Computed values

B2 AuZn [Pm3̄m], +4.5% shear deformation between [001] and [110] / DFT (r2SCAN) / computed electronic band gap 0.0 eV; vs experiment: unstrained AuZn (CsCl type, Pm-3m): band gap 0 eV (a metal, no gap)
SnMgO₂ [P2₁/m] / HSE06@PBE / computed electronic band gap 2.6 eV
MgCdS₂ [R3m], (101̄0) biaxial strain, ε = +3% / HSE06@PBE / computed electronic band gap 2.6 eV
MnFePtNi9 [Amm2], +1.5% uniaxial strain along [100] / DFT (PBEsol) / computed electronic band gap 0.0 eV